Simulation summary

At the DD-PBE0 on HSE06 geometries level, substitutional Ga paired with substitutional S (Ga_Si–S_Si) in Si (charge 0, spin 1/2, about C3v symmetry, nucleus: Si with 4 Si at 2.36 to 2.37 Å, 5.88 Å from the atom with the most spin, mean of 6 alike) (remark: probably depends on the cell's size) shows an integrated spin magnetization in the atom's Voronoi volume of 0.008 electrons. At the ωB97M-V/C-PCM//B3LYP-D4 level, H3PO4-mediated hydrolytic Ge–Ge scission of Ge(GeH3)3-GeH3, a cluster model for germanium, in water (3 further explicit waters, etchant at 1 mol/L, direct path with no adduct) (remark: this method missed its lab check; ωB97M-V's barriers for Ge and SiGe are far above those from measured etch rates) shows a ΔG‡(25 °C, largest rise from reactants or any earlier minimum) of 196.4 kJ mol⁻¹ and a log10(k_Eyring/s⁻¹) per bond at 25 °C with 1 mol/L etchant of -21.6. At the PBEsol ΔSCF on r2SCAN geometries level, Ga on Mg's site next to Li on Mg's site in MgO (space group Fm-3m) (charge 0, atom: O with 1 Ga at 1.99 Å, 4 Mg at 2.06 to 2.17 Å and 1 Li at 2.19 Å, 2.0 Å from the defect) (remark: such values missed their lab check) shows a ΔBE(O 1s) vs. defect-free bulk of 0.08 eV. According to r2SCAN + harmonic transition-state theory, dangling bond on a silicon atom with two Si and one O nearest neighbors, in the vicinity of the Al2O3/Si(001) interface (0.6 Å into the Si from interface 2, the lower (001) face of Si against Al2O3, total charge 0, reaction: Si• + HF → Si-F + H) (remark: one path at one site in one model; the released atom ends up bonded, not free; an end point may not be fully relaxed; more than one step, with one saddle converged; the path dips below its start; only H's modes are counted; no tunnelling; not checked against measurements) has a forward H/D kinetic isotope effect at 125 °C of 6.4 and a forward H/D kinetic isotope effect at 400 °C of 2.9. At the PBEsol on r2SCAN geometries level, Fe migration by the vacancy mechanism in Ag (space group Fm-3m) (on Ag's site, paired with a vacancy of Ag) (remark: the same calculation in r2SCAN missed its lab check on differences between solutes) shows a diffusion activation energy at the equilibrium vacancy concentration of 1.87 eV and an activation energy for diffusion with a frozen-in vacancy concentration of 0.88 eV. At the optB88-vdW//rev-vdW-DF2 level, the elementary step cyclo[CH2CH2CH2CH2CHCH]* → cyclo[CH2CH2CH2CHCHCH]* + H* on the Si/Ti-terminated Ti5Si3(0001) surface (remark: not checked against measurements; the program warned about an electronic state) shows a ΔE_rxn (species adsorbed separately) of -0.94 eV. At the r2SCAN level, C substituting for B (C_B) in cubic BN (charge -1, Cs symmetry, atom: the defect's C, with 3 N and 1 B as neighbours) shows a highest single-atom vibrational wavenumber with all other atoms frozen of 1015 cm⁻¹, a single-atom vibrational frequency along the axis of intermediate stiffness with all other atoms frozen of 1005 cm⁻¹ and a lowest principal Einstein frequency of the atom with the rest of the lattice held fixed of 828 cm⁻¹. According to transition-state theory on r2SCAN+rVV10, the reaction Si-O + H2 → Si-H + H-O of one molecule with one Si-O bond in SiO2 (amorphous, densified) (at one 1.63 Å bond picked as typical, with the attacked Si bonded to 4 O, and the leaving O to 2 Si at an angle of 131° to the bond) (remark: not checked against measurements; the glass is a bond-switching model; a higher saddle may lie on the way; no tunnelling or back reaction) has a common logarithm of the preexponential factor A in s⁻¹ (T = 25 °C, zero-point contribution included) of 12.0, a log10 rate coefficient (s⁻¹, molecule already at the bond, 400 °C) of -8.1, a log10 of the rate in s⁻¹, normalized per bond, at the equilibrium gas loading for 1 bar and 400 °C of -13.9, a common logarithm of the preexponential factor A in s⁻¹ (T = 400 °C, zero-point contribution included) of 12.0, a log10 rate coefficient (s⁻¹, molecule already at the bond, 900 °C) of 0.3 and a log10 of the rate in s⁻¹, normalized per bond, at the equilibrium gas loading for 1 bar and 900 °C of -5.2. According to r2SCAN molecular dynamics, the recoil ejection of Ti from the surface of TiN(100), initially bare, with N swapped for 2 O at 5.6 nm⁻² (kick along the outward normal to the Ti atom, which has 1 Ti-N and 4 Ti-O bonds to the surface and is outermost, 0.71 nm² cell at 0 K, one trajectory after a recoil of 14.67 eV) has an outward normal displacement of Ti at t = 79.63 fs of 3.56 Å, an outward normal displacement of Ti at t = 99.28 fs of 4.03 Å and an outward normal displacement of Ti at t = 121.73 fs of 4.53 Å. According to r2SCAN+rVV10, initially bare Si0.5Ge0.5(100), with buckled dimers (p(2×2)), after adsorbing 1.6 Cl per nm² (1.23 nm² cell) (remark: one random arrangement of the alloy) has a pre-modification mean Bader charge of surface Si that becomes bonded to 1 added Cl of -0.06 e, a q_Si from Bader analysis, averaged over surface Si with 1 bonded added Cl, after modification of 0.73 e, a mean back-bond length before the modification step for surface silicon that takes up 1 added Cl (only bonds to germanium and silicon that remain intact) of 2.379 Å and a post-modification mean length of intact back-bonds to Ge and Si at surface Si sites with 1 added Cl of 2.414 Å. At the LAK on r2SCAN+rVV10 geometries level, Se-substituted 2H-MoTe2 (P63/mmc, 6.25% of the Te sublattice, 1.6×10²¹ dopants/cm³) (bulk layered crystal, periodic array of neutral dopants, at the undoped r2SCAN+rVV10 lattice, no spin-orbit coupling) (remark: not checked against measurements) shows a doped-to-undoped conduction band velocity ratio at the filling level for one electron per dopant, corrected for supercell band folding of 0.97, a spectral weight retained by the unfolded CB at the energy that one electron per dopant would fill it to of 92 %, a Se character of the conduction band at the Fermi level corresponding to one electron per dopant of 0.8 % and a site-projected conduction-band weight (replaced atom, before doping, at the level reached with one electron per dopant) of 1.1 %. At the HSE06 ΔSCF level, an In atom (bonded to 4 O at 2.04 to 2.11 Å; 1.4 Å from the defect's centre; at the interface) at an O vacancy with added 2 H (charge +2; 1.1 Å into the amorphous SiO2 from the interface) in a stack of amorphous SiO2 on amorphous InGaZnO4 (model 2) (remark: atoms' shifts narrowly missed their lab check; one small model of the interface) shows an In 3d core-level shift relative to the same atom in the defect-free structure of 1.59 eV.